First-principles data

When the Ta-Mn compound TaMn3 (P3m1) is calculated with r2SCAN, the elastic constant (C11) is 239 GPa, the elastic constant (C12) is 18.1 GPa, the elastic constant (C13) is 44.3 GPa, the elastic constant (C33) is 277 GPa, the elastic constant (C44) is 94.4 GPa and the elastic constant (C14) is 1.5 GPa.

We ran r2SCAN on ordered Zr0.2Ti0.8Ru (P4/mmm) and found that its unscreened plasma energy of free electrons is 4.43 eV, its least unscreened plasma energy over polarisations is 4.15 eV, its lowest plasmon is 11.01 eV, its sunlight absorbed by an opaque piece is 43 %, its daylight through a 10 nm film is 11 % and its width of hyperbolic range is 0.00 eV.